With HSE06 ΔSCF on r²SCAN+rVV10 geometries, we obtain for a C atom (in C7H13HfN2; bonded to H, 2 C and Hf; one of 5 alike) of the adsorbed product of the step O-Hf(C5H5)(NMe2)2* + NH3 → O-Hf(C5H5)(NH2)(NMe2)* + HNMe2 (earlier: HfCp(NMe2)3 binds at O-H and loses NMe2 as HNMe2) on α-cristobalite SiO2(101) with 4.9 single silanols per nm² (coverage 0.61 per nm²) (remark: not checked against measurements; the product may have lower forms) a C 1s ΔBE relative to C bound to H, 2 C and Hf in gaseous CpHf[N(CH3)2]3 of 0.64 eV.